[HSE06-D3(BJ)//r2SCAN+rVV10] amorphous SiO2 with 1.4 × 10¹⁴ free OH groups/cm², etch step (*O)2Si(OH)2 + H2O(g) + H2O(g) → (*O)Si(OH)3 + *OH + H2O(g) (H2O breaking the Si-O back bond, with a second H2O as the proton's relay; once the site has reacted with 1 H2O), Si site with initial Si-O bond lengths of 1.61, 1.62, 1.63 and 1.63 Å, cleavage of the 1.63 Å bond, 1.45 nm² surface cell (remark: one patch of a glass that a learned potential made; one site of one small amorphous model; the surface is metastable, as it has a lower form): calculated energy gap E_g of the thin slab with its surface states prior to the reaction = 6.86 eV, slab valence band maximum (VBM) including surface states, relative to vacuum, before reaction = -8.57 eV, slab conduction band minimum (CBM) including surface states, relative to vacuum, before reaction = -1.71 eV, calculated electronic gap of the thin product slab (surface states included, no gas-phase products present) = 6.95 eV, vacuum-aligned highest occupied level of the product slab, free of gaseous products = -9.12 eV, vacuum-referenced energy of the slab's lowest unoccupied state after reaction and desorption of any volatile product = -2.17 eV